Simulation summary

An O atom (bonded to 1 In and 3 Zn; 3.60 Å from the defect) at interstitial H (charge +1; as a hydroxyl; nearest metals In at 2.6 Å, In at 2.7 Å, In at 2.8 Å, Zn at 3.0 Å and In at 3.1 Å) in amorphous In-Zn oxide (In:Zn = 1:1) was studied in DFT-r2SCAN (remark: not checked against measurements; a learned potential made the glass; without the cell's charged background, about 0.2 eV higher per unit of positive charge; with the core hole its sign may differ), where its O 1s BE shift (initial state only) vs. mean O BE of the defect-free film equals 0.24 eV and its defect-induced initial-state shift in the O 1s binding energy of the same atom equals -0.09 eV.

Within DD-r²SCAN, a defect pair of a Sc atom occupying a Hf lattice site and an interstitial H atom (Sc$_{\mathrm{Hf}}$–H$_{\mathrm{i}}$) in HfZrO$_4$ (hafnium zirconate) (#7) (total spin moment of 0 μB in the 0 charge state and 1 μB in the -1 charge state) (remark: one charge is never the lowest (negative U); such values missed their lab check) is found to have a vertical optical ionization energy, electron to the conduction band, initial charge state -1 of 1.72 eV.

diffusion of subsurface N toward the Sc-terminated ScSi(010) surface (c < a < b, 5.2 N nm⁻² adsorbed layer with 3 atoms per cell, most weakly bound atom from its lowest-energy site at depth 2.15 to 4.3 Å to its lowest-energy site at depth 0 to 2.15 Å, other atoms of the layer left on the surface) was studied in BEEF-vdW + harmonic transition-state theory on rescaled rev-vdW-DF2 geometries and vibrations (remark: not checked against measurements), where its lg(k/s⁻¹) at 200 °C equals 0.1, its lg(k/s⁻¹) at 300 °C equals 2.3 and its lg(k/s⁻¹) at 400 °C equals 3.9.

the HCOOH* → COOH* + H* step on the (10$\bar{1}$5) facet of Ru precovered with 2.2 TMM per nm² (1.35 nm² cell, tmm: trimethylenemethane) was studied in harmonic transition-state theory on RPBE//rev-vdW-DF2 (remark: the layer rearranges into a lower form than its reference; an adsorbed state may be short-lived; the layer has a lower arrangement that the search missed; the barrier may be too high, as the path starts above the reactants' lowest state; counts from the reactant's rearranged layer; the top may be too high, as its layer is in a higher form than the reactant's; the search may have missed a lower arrangement of the layer), where its log10 of the rate constant of the forward reaction in s⁻¹ at 200 °C equals 8.7, its log10 of the rate constant of the forward reaction in s⁻¹ at 300 °C equals 9.5 and its log10 of the rate constant of the forward reaction in s⁻¹ at 400 °C equals 10.0.

the reaction ZrCpCl3* + H* → ZrCl3* + CpH* on Al-terminated D023-ZrAl3(110) was studied in r²SCAN+rVV10//rev-vdW-DF2 (remark: the same calculation in rev-vdW-DF2 missed its lab check; only an estimate, as no saddle converged), where its energy barrier measured from the isolated adsorbed reactants equals 2.09 eV.

Within r²SCAN with HSE06 band edges, a P atom occupying an O lattice site (P$_{\mathrm{O}}$) in monoclinic gallium sesquioxide (Wyckoff position 4i, 3-fold coordinated by Ga at 1.87 Å on average, Δμ$_i$ = 0 for all elements (elemental references)) (remark: an unsure finite-size correction; not checked against measurements) is found to have a defect formation energy E^f for a mid-gap Fermi level of 4.51 eV and a most stable charge state with the Fermi level at midgap of 5 e.

a •N≡Al2Ga dangling bond with the N replaced by Se, near the interface of Si$_3$N$_4$ on polar-face Al$_{0.25}$Ga$_{0.75}$N (distance from interface 2 1.0 Å, within Al$_{0.25}$Ga$_{0.75}$N, (000$\bar{1}$) N-face in contact with Si$_3$N$_4$) was studied in DFT-HSE06 (remark: one site in one model; the carrier is trapped on other atoms nearby; its depth differs with its charge; this method missed its lab check), where its Fermi level position above the Al$_{0.25}$Ga$_{0.75}$N VBM where the stable charge state changes between +2 and +1 equals 0.98 eV.

Be dissolved in NbN (niobium(III) nitride) (#187) (chemical-potential range limited by precipitation of the pure elements or by vacancies forming spontaneously, without other compounds as competing phases) was studied in optB86b-vdW on r²SCAN geometries (remark: the same calculation in r2SCAN missed its lab check), where its Nb-rich equilibrium activation enthalpy of diffusion via V_Nb, with its most stable site as the zero of energy equals 6.54 eV, its equilibrium activation energy Q for diffusion via N vacancies in the Nb-rich limit, measured from its lowest-energy site equals 5.71 eV, its equilibrium activation energy Q for diffusion via Nb vacancies in the N-rich limit, measured from its lowest-energy site equals 2.59 eV and its N-rich equilibrium activation enthalpy of diffusion via V_N, with its most stable site as the zero of energy equals 12.44 eV.

The band of the twist of CH2 bonded to C and N (mixed with the twist of CH2 bonded to two C; rock of CH2 bonded to C and N; the lower in wavenumber of 2 such; one mode per cell) at the reacting site after the step O-H* + SiMe3(NC4H8) → O-SiMe2(NC4H8)* + CH4 on amorphous SiO2 with 4.1 OH per nm² (1.5 nm² cell) was studied in rev-vdW-DF2 (remark: not checked against measurements; one small patch, and a learned potential made the glass; the product may have lower forms), where its IR band intensity per simulation cell (electric field along the surface normal) equals 2.1 km/mol.

a Si vacancy near the interface of a HfO$_2$/SiO$_2$ bilayer on Si$_{0.75}$Ge$_{0.25}$(001) strained to match Si (3.1 Å from interface 4 toward the Si$_{0.75}$Ge$_{0.25}$ bulk, bottom (001) Si$_{0.75}$Ge$_{0.25}$/SiO$_2$ boundary, bonds to 2 Ge + 2 Si) was studied in DFT-HSE06 (remark: one site in one model; a nearby site is lower; a lower state of another sort isn't counted; not converged with the cell's size; this method missed its lab check), where its Fermi level position above the Si$_{0.75}$Ge$_{0.25}$ VBM where the stable charge state changes between 0 and -1 equals 0.35 eV, its trap depth below the Si$_{0.75}$Ge$_{0.25}$ conduction band edge, 0/-1 transition equals 0.57 eV, its E$_t$ − E$_v$ (0/-1), a-HfO$_2$ equals 3.84 eV, its E$_C$ − E$_t$ (0/-1, a-HfO$_2$) equals 1.71 eV, its E$_t$ − E$_v$ (0/-1), a-SiO$_2$ equals 4.41 eV and its E$_C$ − E$_t$ (0/-1, a-SiO$_2$) equals 3.06 eV.

Within DFT-r2SCAN, an O atom (bonded to 2 In and 2 Ga; 3.24 Å from the defect) at an O vacancy holding one H (charge +1; as H on metal; the missing O was bonded to 3 In and 1 Ga; nearest metals In at 2.1 Å, Ga at 2.2 Å, In at 2.2 Å, In at 2.5 Å and In at 3.4 Å) in indium gallium oxide (amorphous, 3 In per 1 Ga) (remark: such values missed their lab check; a learned potential made the glass) is found to have a C_Q(¹⁷O) of 1.01 MHz and an asymmetry η$_Q$ of the quadrupole coupling tensor of 0.62.

SiF$_3$I adsorbed on Si-terminated ZrSi$_2$(021) (axes c < a < b) was studied in optB88-vdW//rev-vdW-DF2 (remark: the same calculation in rev-vdW-DF2 missed its lab check on binding energies), where its adsorption free energy in the harmonic approximation at 200 °C and 10 Pa equals 0.75 eV, its adsorption free energy in the harmonic approximation at 300 °C and 10 Pa equals 0.98 eV and its adsorption free energy in the harmonic approximation at 400 °C and 10 Pa equals 1.22 eV.